Simulation summary

ZnF2(110) carrying one additional ZnF2 formula unit, reaction Zn(Me2amd)* + F* → ZnF(Me2amd)(g) (Me2amd = N,N'-dimethylacetamidinate) at the added Zn atom (originally bonded to 5 F), 1.65 nm² surface cell / RPBE//r2SCAN+rVV10 (remark: not checked against measurements) / desorption energy of the etch product 0.11 eV
isolated slab of 10 cation layers cut parallel to the (010) plane of β-Ga2O3 (space group C2/m), reference cell for hkl: 12.2 × 3.0 × 5.8 Å, adsorbate loading per face: 2 H2O per 69 Å² / r2SCAN+rVV10 (remark: not checked against measurements; sensitive to the arrangement of H) / magnitude of the difference between its faces' vacuum levels 1.24 eV
amorphous oxide with a metal composition of In:Ga:Zn = 3:2:1, H atom (neighbours Ga at 1.60 Å (which has 3 O), Zn at 1.62 Å (3 O); nearest O at 2.53 and 2.55 Å) at an O vacancy holding one H (charge +1; as H on metal; the missing O was bonded to 1 In, 1 Ga and 2 Zn; nearest metals Ga at 1.9 Å, Zn at 2.3 Å, In at 2.5 Å, Zn at 2.6 Å and Ga at 3.2 Å) / LAK on r2SCAN geometries (remark: such values missed their lab check, which had only other elements; a learned potential made the glass; includes a lasting rearrangement of the glass) / quadrupole coupling C_Q of ²H 0.093 MHz / field-gradient asymmetry η 0.42
clean amorphous Al2O3 surface, one impact of a neutral 25 eV Ar atom, 0° off-normal, 0 K slab, initial line of flight 0.83 Å from O (z = 1.5 Å) and 1.21 Å from Al (z = 1.9 Å), depth z positive into the slab from the outermost host atom / r2SCAN molecular dynamics (remark: one trajectory, not a mean; a learned potential made the glass) / gain in potential energy (at 1.2 fs) -0.02 eV / gain in potential energy (at 7.1 fs) 0.20 eV / gain in potential energy (at 13.1 fs) 2.04 eV / gain in potential energy (at 19.7 fs) 7.81 eV / gain in potential energy (at 21.2 fs) 8.65 eV / gain in potential energy (at 30.4 fs) 11.05 eV
Al2O3 on 4H-SiC(0001), O atom (bonded to 1 Si at 1.67 Å and 1 Al at 1.77 Å with an angle of 127°; 2.3 Å from the defect's centre; 0.9 Å into the amorphous Al2O3 from the interface at the Si face (0001) of 4H-SiC) at an O vacancy (charge +2; 2.9 Å into the amorphous Al2O3 from the interface at the Si face (0001) of 4H-SiC) in a stack / PBEsol ΔSCF on HSE06 geometries (remark: atoms' shifts narrowly missed their lab check; one small model of the interface; includes a wider rearrangement of the stack; atoms move off their sites) / core-level O 1s binding-energy shift (relative to the same atom without the defect) -0.34 eV / initial-state part of the O 1s shift (relative to the same atom without the defect) -0.17 eV / final-state (screening) part of the O 1s shift (relative to the same atom without the defect) -0.17 eV
the reaction CH3CH2OH* → CH3CH2O* + H* on Mo(110) precovered with 1.7 PhEt per nm², 1.75 nm² cell, PhEt: ethylbenzene / optB88-vdW//rev-vdW-DF2 (remark: the same calculation in rev-vdW-DF2 missed its lab check on clean surfaces' barriers; the search may have missed a lower arrangement of the layer; any barrier to entering the layer is left out) / energy of the transition state relative to the gas-phase reactant -0.63 eV
aqueous [Ce(C2HO4)(H2O)8]³⁺, capped square antiprismatic, singlet, ligand bound by 1 carboxyl O, protonated at carboxyl O; ligand, in any protonation state: oxalate / ωB97M-V/SMD//B3LYP-D4 with 12 explicit outer waters / total intrinsic atomic orbital charge on the outer waters 0.87 e
GaF3(01-12) with one added GaF3 unit, reaction Ga(C2H5)3* → Ga(C2H5)3(g) at the added Ga atom (originally bonded to 6 F), 2.01 nm² cell / rev-vdW-DF2//r2SCAN+rVV10 (remark: not checked against measurements; a state may be metastable) / desorption energy of the etch product 2.15 eV
adsorbed F atom on O-precovered Ru(0001), O precoverage 3.9 × 10¹⁴ cm⁻², surface cell area 1.02 nm² / r2SCAN+rVV10//rev-vdW-DF2 (remark: the same calculation in rev-vdW-DF2 missed its lab check on clean surfaces) / adsorption energy (negative if bound) -4.10 eV / change in adsorption energy from the clean surface (positive if weaker) 0.12 eV
a-InZnO (In:Zn = 2:1), O atom (bonded to 3 In at 2.04 to 2.11 Å), melt-quench model no. 8, without defects / LAK on r2SCAN geometries (remark: such values missed their lab check; a learned potential made the glass) / quadrupole coupling C_Q of ¹⁷O 4.05 MHz
Ge(100)-p(2×2) (clean, buckled dimers), C atom (bonded to 2 H, C and S) of intact adsorbed BuSH, θ = 0.78 nm⁻² / r2SCAN ΔSCF on r2SCAN+rVV10 geometries (remark: not checked against measurements; less sure, as electrons probably drifted into a level that the hole pulls down) / core-level C 1s binding-energy shift (relative to C bonded to 2 H, C and S in gaseous BuSH) -0.92 eV / final-state (screening) part of the C 1s shift (relative to C bonded to 2 H, C and S in gaseous BuSH) -2.15 eV
the aqueous cleavage of the Si-C bond of SiF3-CH2OH (a cluster model of a low-k film, as made or after a plasma) by HF, 3 further explicit waters, etchant at 1 mol/L, associative path / ωB97M-V/C-PCM//B3LYP-D4 (remark: this method missed its lab check) / Gibbs energy barrier at 25 °C (largest rise from the reactants or any minimum reached first) 126.8 kJ/mol / log10 of the Eyring rate per bond in s⁻¹ (25 °C, 1 mol/L of etchant) -9.4
tungsten (No. 223), P in an interstitial position, minimum-energy position, CN = 5 (P–W), via dissociation of PH3 into dissolved P and free H2 / r2SCAN+rVV10 on rescaled r2SCAN geometries (remark: not checked against measurements) / solution energy (without zero-point energy) 3.86 eV / solution energy (with zero-point energy from r2SCAN) 3.71 eV
LaCl3(10-10), top La atom (originally bonded to 8 Cl) carrying 2 NMe2 (the surface has 2 Cl fewer), 1.96 nm² cell / r2SCAN+rVV10 / Bader charge of the La atom 2.11 e / total Bader charge of the ligands -1.22 e / outward displacement of the La atom 0.17 Å / length of the La atom's shortest bond to the surface 2.94 Å / number of the La atom's remaining bonds to the surface 6
aluminum nitride, C on the N site next to Be on the Al site, defect charge -1, electron spin 1/2, point symmetry close to C_3v / HSE06 hybrid DFT / net spin on all the Al atoms 0.07 electrons / net spin on all the Be atoms 0.09 electrons / net spin on all the C atoms 0.65 electrons / net spin on all the N atoms 0.19 electrons
elementary step Mo(OH)Cl4(ads) + H(ads) → MoCl4(ads) + H2O(ads) on the Si-terminated (110) surface of Mo5Si3 / RPBE//rev-vdW-DF2 (remark: the barrier may be far too high, as the path may not begin at the reactant's lowest pose; only an estimate, as no saddle converged; further bonds break past the saddle) / activation barrier from the separately adsorbed reactants 1.89 eV